compound, case, theory, remark, Bader charge of C (ground state) [e], "Bader charge of C (with the core hole, counting its charge) [e]", adsorbate's gain of Bader electrons with the core hole (which overstates the charge transfer), range of the initial-state C 1s shifts over the like atoms (highest less lowest) [eV]
amorphous SiO₂ surface at a coverage of 4.1 OH per nm², "C atom (in C10H31N5Ta; bonded to 3 H and N; one of 10 alike) of reacted Ta(NMe2)5 (turned into C10H31N5Ta (with H from the slab, on O)), coverage 0.69 per nm²", r2SCAN on r2SCAN+rVV10 geometries, "one small patch, and a learned potential made the glass; the surface is metastable, as it has a lower form; other products may be lower", 0.39, -0.77, 0.07, 0.38